Computed values

| Compound | System | Functional | Remark | Result |
|---|---|---|---|---|
| the reaction OH* → H* + O* on Si-terminated NiSi2(111) | - | harmonic transition-state theory on optB88-vdW//rev-vdW-DF2 | the same calculation in rev-vdW-DF2 missed its lab check on barriers | log10 of the forward rate constant in s⁻¹ at 200 °C -1.9; log10 of the forward rate constant in s⁻¹ at 300 °C 0.6; log10 of the forward rate constant in s⁻¹ at 400 °C 2.4; log10 kb (s⁻¹ per site, unit coverages) at 300 °C 6.1 |
| AlN | boron–carbon complex (BAl–CN), lowest-energy structure taken separately for each charge | HSE | it may have changed its form; not checked against measurements | change in defect formation energy at -2% biaxial strain in the (001) plane for charge state 0 -288 meV |
| the reaction Ru(dmpd)2* → Ru(CH3C(CH)CHC(CH2)CH3)(dmpd)* + H* on Ru(0001) | dmpd: 2,4-dimethylpentadienyl | r2SCAN+rVV10//rev-vdW-DF2 | the same calculation in rev-vdW-DF2 missed its lab check; the barrier may be too low, as DFT didn't follow the whole path; no saddle, as the path falls straight to the products; the top lies below the separated reactants or products | activation energy along the proposed path, from the adsorbed reactant -0.09 eV; maximum energy along the proposed reaction path, relative to the gas-phase reactant -1.63 eV |
| I atom transfer from adsorbed SiClI3 to the Si-terminated NbSi2(10-12) surface, leaving SiClI2* | - | harmonic transition-state theory on r2SCAN+rVV10//rev-vdW-DF2 | the same calculation in rev-vdW-DF2 missed its lab check on barriers; the surface itself rearranges | log10 of the forward rate constant in s⁻¹ at 200 °C 12.5; log10 of the forward rate constant in s⁻¹ at 300 °C 12.5; log10 of the forward rate constant in s⁻¹ at 400 °C 12.5; log10 kb (s⁻¹ per site, unit coverages) at 300 °C -2.2; log10 of the reactive sticking coefficient at 300 °C 0.0 |
| sulfur–cobalt neutral-atom pair in isolation | lowest state found, referenced to the free atoms | scalar-relativistic PBE0 | not checked against measurements | pair interaction energy at an interatomic distance of 0.5 Å 835.0 eV; pair interaction energy at an interatomic distance of 0.6 Å 482.2 eV; pair interaction energy at an interatomic distance of 0.7 Å 274.3 eV; pair interaction energy at an interatomic distance of 0.8 Å 153.7 eV; pair interaction energy at an interatomic distance of 0.9 Å 89.19 eV; pair interaction energy at an interatomic distance of 1 Å 53.78 eV |
| ZnO | silicon–vacancy complex (SiZn–VZn), charge +1, spin 1/2, about C1 symmetry, nucleus: Zn with 4 O at 1.97 to 1.98 Å, 3.56 Å from the atom with the most spin | DD-PBE0 on HSE06 geometries | the isotropic part lacks core polarization | a_iso(⁶⁷Zn) -1.81 MHz; axial component (A∥ − A_iso)/2 of the ⁶⁷Zn hyperfine tensor -0.11 MHz |
| amorphous InGaZnO_x (In/Ga/Zn molar ratio 2/3/1) | O atom (bonded to 3 Ga at 1.86 to 1.92 Å), undefected host, quenched structure no. 1 | r²SCAN | such values missed their lab check; a learned potential made the glass | ¹⁷O quadrupole coupling constant (C_Q) 6.63 MHz; EFG asymmetry parameter η 0.68 |
| polar orthorhombic (Pca21) Hf0.5Zr0.5O2 with Al on 6.25% of the cation sites and compensating vacancies on 1.56% of the O sites | (001) film with εxx = εyy = 0% in the film plane, one quasirandom Hf15Zr15Al2O63 supercell, monodomain, index 1 for the long axis, index 3 for the polarization direction relative to fluorite | r²SCAN | not checked against measurements | 33 component of the piezoelectric stress tensor e -1.13 C/m2; 31 component of the piezoelectric stress tensor e -1.81 C/m2; 32 component of the piezoelectric stress tensor e -1.57 C/m2; 15 component of the piezoelectric stress tensor e -0.29 C/m2; 24 component of the piezoelectric stress tensor e 0.97 C/m2 |
| initially clean (110) surface of RuO2 after 7.7 O per nm² have each been replaced by 2 Cl | periodic surface cell, 1.18 nm² in area | r2SCAN+rVV10 | a rebuilt layer, which a real surface needn't reach; its electronic state is in doubt | q_Ru from Bader analysis before modification, averaged over surface Ru that will bond to 2 added Cl 1.87 e; average Bader charge on surface Ru atoms with 2 added Cl, after surface modification 1.72 e; mean d(Ru–O) of intact back bonds, pre-modification, surface Ru receiving 2 added Cl 1.973 Å; dbb(Ru–O), mean over intact back bonds, after modification, surface Ru bonded to 2 added Cl 1.949 Å |
| interstitially incorporated Mo in amorphous Nb2O5 | in charge state +4, EF = (E_VBM + E_CBM)/2, averaged over the most favourable site per cell | DD-PBE0 on r2SCAN geometries | not checked against measurements; a learned potential made the glass; charge or spin leaves the guest in some cells | dissolution energy with respect to a free Mo atom -9.53 eV |
| diffusion of the Sc self-interstitial along the coincidence interface of Al3Sc(111) with O-terminated α-quartz SiO2(0001) | 3:4 coincidence cell, rotation angle 30°, SiO2 strained by 1.7% and 1.7% | RPBE | the same calculation in r2SCAN missed its lab check; an idealized interface; metastable, as the host can rebuild around the defect; a path might leave an antisite behind; may depend on the cell's width; a lower structure may exist | migration barrier along [10-1] 1.44 eV; migration barrier along [-12-1] 1.44 eV |
| amorphous SiO2 with 4.1 OH per nm² | reaction O-H* + SiMe(NMe2)3 → O-SiMe(NMe2)2* + HNMe2 (SiMe(NMe2)3 = tris(dimethylamino)(methyl)silane), 1.45 nm² cell, gas at 10 Pa | transition-state theory on r2SCAN+rVV10 | this method missed its lab check on sticking probabilities; one patch of a glass that a learned potential made; the slab has a lower form | base-10 logarithm of the per-site net rate in s⁻¹ at 150 °C, assuming no competing reactions -0.5; base-10 logarithm of the per-site net rate in s⁻¹ at 250 °C, assuming no competing reactions -1.3; base-10 logarithm of the per-site net rate in s⁻¹ at 350 °C, assuming no competing reactions -1.7; base-10 logarithm of the per-site net rate in s⁻¹ at 450 °C, assuming no competing reactions -2.1 |
| the gas-phase silylation SiH3N(CH3)2 + SiH4 → Si2H6 + HN(CH3)2 | - | PW6B95-D3(BJ)//ωB97X-D3(BJ) | not checked against measurements | ΔH_rxn at 298 K 44.8 kJ mol⁻¹ |
| wurtzite-structure AlN with 33.3% of its cation sites occupied by Gd | (0001) film, biaxial strain ε = -3%, one quasi-random cation arrangement in an Al32Gd16N48 cell | r²SCAN | the same calculation in HSE06 missed its lab check; 4f levels left out | computed E_gap (counting any defect levels) 3.1 eV |
| wurtzite Al0.67Sc0.33N with Mg on 4.17% of the cation sites and O on 4.17% of the anion sites | stress-free, one quasi-random Al30Sc16Mg2N46O2 cell | HSE | this method missed its lab check | computed E_gap (counting any defect levels) 4.5 eV |
| amorphous porous organosilicate (SiCOH) with a 2:3 molar ratio of methyl groups to silicon (Si27C18O45H54 structural model) | one NH3 molecule, at the transition state in the bottleneck of one cell, centered 2.45 Å from the nearest atom of the unperturbed glass, shortest contact H···H 2.29 Å | r2SCAN+rVV10 | the glass is a bond-switching model; the top is approximate, as no saddle converged | 7th largest harmonic wavenumber of the guest species with the host immobilized 230 cm^-1; 8th largest harmonic wavenumber of the guest species with the host immobilized 200 cm^-1; 9th largest harmonic wavenumber of the guest species with the host immobilized 180 cm^-1; 10th largest harmonic wavenumber of the guest species with the host immobilized 110 cm^-1; 11th largest harmonic wavenumber of the guest species with the host immobilized 60 cm^-1 |
| one Sb atom on free-standing monolayer 1H-WS2 with two neighbouring S vacancies in the upper face | where it lands from above, in a periodic sheet of 79 atoms | HSE06+rVV10 on r2SCAN+rVV10 geometries | - | top filled electronic level, measured from the vacuum level on the side where the atom sits -6.04 eV; lowest unoccupied eigenvalue aligned to the electrostatic vacuum potential on the atom's side -5.35 eV |
| gaseous Si(NH2) | name: amidosilicon | ωB97M-V//ωB97X-D3(BJ) | a ground state's spin is unsure; the ion is at best metastable | proportion of Si 3p character in the extra electron's orbital in the optimised anion structure 86 %; proportion of N 2p character in the extra electron's orbital in the optimised anion structure 9 %; residual weight of the relaxed anion's extra-electron orbital after projecting out the occupied free-atom shells 5 %; root-mean-square orbital radius r_rms of the excess electron (relaxed anion) 2.3 Å |
| m-HfO2(001)/a-SiO2 heterostructure | O atom (bonded to 4 Hf at 2.10 to 2.45 Å; 2.4 Å from the defect's centre; 2.5 Å into the monoclinic HfO2 from the interface) at an O vacancy (charge +1; spin moment 1 μB; 1.5 Å into the monoclinic HfO2 from the interface) in a stack | PBEsol ΔSCF on HSE06 geometries | atoms' shifts narrowly missed their lab check; one small model of the interface | frozen-orbital (initial-state) contribution to the O 1s BE shift relative to the mean line of the defect-free monoclinic HfO2 interior 0.85 eV; final-state component of the O 1s CLS vs. the mean line in the interior of pristine m-HfO2 -0.15 eV |
| the gas-phase reaction ZrCp2Me2 + H2O → ZrCp2Me(OH) + CH4 | - | transition-state theory on ωB97M-V//PBE0-D3(BJ) | not checked against measurements; the barrier from the reactants' complex may be much higher | log10(k′/s⁻¹), with k′ the pseudo-first-order rate constant at 100 Pa co-reactant and 200 °C -1.4; log10(k′/s⁻¹), with k′ the pseudo-first-order rate constant at 100 Pa co-reactant and 300 °C -0.9; log10(k′/s⁻¹), with k′ the pseudo-first-order rate constant at 100 Pa co-reactant and 400 °C -0.5 |
| free-standing 2H-WS2 monolayer with C replacing one S atom and a neighbouring S atom missing from the same plane | - | r2SCAN+rVV10 | - | stable defect charge q (EF = midgap) 0.00 e |
| amorphous Al2O3 with 7.2 OH per nm² | reaction O-H* + GeCl4 → O-GeCl3* + HCl, 1.11 nm² cell, gas at 10 Pa | transition-state theory on optB88-vdW//r2SCAN+rVV10 | not checked against measurements; one patch of a glass that a learned potential made; the slab has a lower form | Arrhenius-form activation energy for release of the gaseous product from the surface at 250 °C 0.37 eV; log10 of the rate coefficient for desorption of the gaseous product in s⁻¹ at 250 °C 10.8 |
| the gas-phase dissociation RuCl(CO)3 → Ru(CO)3 + Cl | - | PBE0-D3(BJ)//ωB97X-D3(BJ) | not checked against measurements | bond dissociation energy (BDE) at 0 K 3.51 eV |
| gaseous GaMe(NHtBu) | name: (tert-butylamido)(methyl)gallium | binary-encounter-Bethe (BEB) theory on Hartree-Fock orbitals with an ωB97M-V threshold | not checked against measurements | kiz (Maxwellian, Te = 2 eV) 7.2e-16 m³/s; kiz (Maxwellian, Te = 3 eV) 4.5e-15 m³/s; kiz (Maxwellian, Te = 5 eV) 2.6e-14 m³/s; kiz (Maxwellian, Te = 10 eV) 1.3e-13 m³/s |